Simulation summary

formula & space group & system & functional & remark & result \\
\hline
F_1 on Zn(0001) & - & - & transition-state theory on RPBE with r2SCAN+rVV10's prefactor & the same calculation in r2SCAN+rVV10 missed its lab check on barriers & rate per path of hopping in the easiest direction (25 °C) 1.2e+11 s⁻¹ \\
Si (silicon) & Fd-3m & interstitial beryllium atom at the Frank partial dislocation bounding an extrinsic stacking fault, Burgers vector 1/3⟨111⟩, line along ⟨110⟩, fault plane (111), core structure: 5/7 ring, with every atom fourfold, one defect per 15.4 Å of line & dielectric-dependent r2SCAN hybrid on r2SCAN geometries & the same calculation in r2SCAN missed its lab check & binding energy to the dislocation (positive if they attract, Fermi level at mid-gap, charge 0 at the core and +1 in the bulk) 1.24 eV \\
amorphous In-Ga mixed oxide with a molar In-to-Ga ratio of 1:2 & - & In atom (bonded to 5 O at 2.07 to 2.33 Å), undefected host, quenched structure no. 3 & LAK on r2SCAN geometries & such values missed their lab check, which had only other elements; a learned potential made the glass & quadrupole coupling C_Q of ¹¹⁵In 268 MHz \\
hydroxylated α-Al2O3(0001), with 15.3 bridging OH per nm² & - & band of the antisymmetric deformation of CH3 bonded to Si (6 modes per cell) at the reacting site before the step O-SiMe3* + AlMe3 → O-AlMe2* + SiMe4 (earlier: SiMe3(NMe2) binds at O-H and loses NMe2 as HNMe2), 1.4 nm² cell & r2SCAN+rVV10 & not checked against measurements & infrared intensity (per cell, field normal to the surface) 9.6 km/mol \\
bixbyite yttrium oxide & - & Zr–Ca complex (ZrY–CaY), charge -1, spin 1/2, on the Y site with 6 O at a mean 2.28 Å and the Y site with 6 O at a mean 2.28 Å, about C1 symmetry, nucleus: Y with 6 O at 2.27 to 2.33 Å, 3.82 Å from the atom with the most spin & DD-PBE0 on HSE06 geometries & hardly checked against measurements for such a metal; the orbital term is left out, and may be large; the isotropic part lacks core polarization & isotropic ⁸⁹Y hyperfine coupling a -18.1 MHz; axial ⁸⁹Y hyperfine coupling b (A∥ = a + 2b) -1.20 MHz \\
hexagonal gallium nitride & - & F–F complex (FN–FN), charge +1, spin 1/2, about C1 symmetry, nucleus: N with 4 Ga at 1.94 to 1.95 Å, 1.95 Å from the atom with the most spin & DFT-HSE06 & this charge is never the stable one; the sign means little, as η is near 1 & quadrupole coupling eQVzz/h of ¹⁴N 0.23 MHz; field-gradient asymmetry η 0.90 \\
β-Si3N4(0001) with 6.0 NH2/nm² and 6.0 NH/nm² & - & band of the symmetric N-H stretch of weakly hydrogen-bonded NH2 bonded to Hf and Si (one mode per cell) at the reacting site after the step N-Hf(NH2)(NEtMe)2* + NH3 → N-Hf(NH2)2(NEtMe)* + HNEtMe (earlier: Hf(NEtMe)4 binds at N-H and loses NEtMe as HNEtMe, then NH3 replaces the grafted group's NEtMe with NH2, releasing HNEtMe), cell area 1.5 nm² & DFT-PBEsol & the product may have lower forms & mean length of the stretching bonds 1.027 Å \\
W-for-Si substitution at the (211) twin boundary in C11b MoSi2 & - & Γ = 1/0.85 atoms/nm² & RPBE & not checked against measurements & Rice-Wang change in the work of separation per solute atom (negative if embrittling) (solute at its most stable site on either fracture surface) 0.42 eV \\
interstitial H near the interface of Al2O3 on As-terminated GaAs(001) & - & 7.3 Å into the GaAs from interface 2, the lower As-terminated (001) face of GaAs against Al2O3, bonded to 1 As + 1 Ga at charge +1, bonded to 1 Ga at charge -1 & DFT-HSE06 & one site in one model; its depth differs with its charge & net spin moment (charge state -1) 0.00 μB; length of the H atom's shortest bond, to Ga (charge state -1) 1.670 Å; intrinsic atomic orbital (IAO) charge of the H atom (charge state -1) -0.19 e \\
H-covered 3C-SiC(001)-2×1 & - & reaction H* + H* → H2(g) (recombinative desorption) at the two atoms of one dimer (Si-H and Si-H), 1.52 nm² cell & r2SCAN+rVV10 & this method missed its lab check on barriers; a higher saddle may lie on the way; other bonds change too & activation barrier 3.51 eV; reverse barrier (from the adsorbed products) 0.42 eV \\
In2O3 in the amorphous phase & - & In atom (bonded to 5 O at 2.02 to 2.38 Å), undefected host, quenched structure no. 7 & r2SCAN with semicore states & such values missed their lab check, which had only other elements; a learned potential made the glass & quadrupole coupling C_Q of ¹¹⁵In 361 MHz \\
a-Al2O3-coated a-InGaZnO4 & - & In on Al's site (charge 0; 1.4 Å into the amorphous Al2O3 from the interface; nearest its centre are In at 0.0 Å, O at 2.0 Å and O at 2.0 Å) in a stack & PBEsol on HSE06 geometries & atoms' shifts narrowly missed their lab check; one small model of the interface; includes a wider rearrangement of the stack; atoms move off their sites & initial-state O 1s binding-energy shift caused by the defect (mean over 2 atoms 2.0 Å from the defect's centre) 0.12 eV; initial-state O 1s binding-energy shift caused by the defect (one atom 2.1 Å from the defect's centre) 0.01 eV; initial-state O 1s binding-energy shift caused by the defect (one atom 2.2 Å from the defect's centre) 0.02 eV; initial-state O 1s binding-energy shift caused by the defect (mean over 2 atoms 2.6 Å from the defect's centre) 0.48 eV; initial-state O 1s binding-energy shift caused by the defect (one atom 2.8 Å from the defect's centre) 0.48 eV; initial-state Al 2p binding-energy shift caused by the defect (one atom 3.0 Å from the defect's centre) -0.03 eV \\
amorphous In-Ga mixed oxide with a molar In-to-Ga ratio of 1:1 & - & Ga atom (bonded to 4 O at 1.82 to 1.90 Å), undefected host, quenched structure no. 7 & LAK on r2SCAN geometries & such values missed their lab check; a learned potential made the glass & quadrupole coupling C_Q of ⁷¹Ga -14.4 MHz \\
polar orthorhombic (Pca21) HfO2 with Y on 6.25% of the cation sites and compensating vacancies on 1.56% of the O sites & - & clamped to the polar phase's (001) plane at -3% biaxial strain, in its own lowest orientation, one quasi-random Hf30Y2O63 cell & HSE06 on r2SCAN+rVV10 geometries & not checked against measurements & highest filled level relative to the polar Pca21 film's (aligned at the anions) -0.15 eV; lowest empty level relative to the polar Pca21 film's (aligned at the anions) -0.08 eV \\
AlN (aluminum nitride) & P6_3mc & (10-10) cleavage with Cd replacing Al atoms at the fracture plane, wurtzite, 1.62 Cd atoms/nm² (1 per 4 primitive surface cells), charge-neutral supercell, cleaved across an interlayer spacing of 1.79 Å, both faces terminated by Al and N & DFT-r2SCAN & not checked against measurements & change in the rigid work of separation per Cd atom (from the pure crystal's) -1.99 eV; peak traction (in rigid separation) 41.2 GPa; relative change in the peak traction (from the pure crystal's) -7.5 % \\
SiClN(CH3)2(ads) → SiN(CH3)2(ads) + Cl(ads) on CoSi2(110) with mixed Co/Si termination & - & - & rev-vdW-DF2 & not checked against measurements & reaction energy (each species adsorbed separately) -0.28 eV \\